When Ti(Ge) in Ge-I is calculated with r2SCAN, the distance between Ti and its nearest neighbor Ge in the 0 charge state is 2.46 Å and the off-center displacement of Ti (charge state 0) is 0.91 Å.